DFT results

According to rev-vdW-DF2, Al(CH3)3 on θ-CuAl2(101), Al/Cu termination (remark: some starts fell apart, so it may be short-lived) has a minimum bond length from adsorbed-species aluminum to surface copper of 2.46 angstrom, a shortest Al(adsorbate)–Al(surface) bond length of 2.82 angstrom, a minimum bond length from adsorbed-species carbon to surface aluminum of 2.08 angstrom and a longest Al-C bond length in the adsorbate of 2.39 angstrom.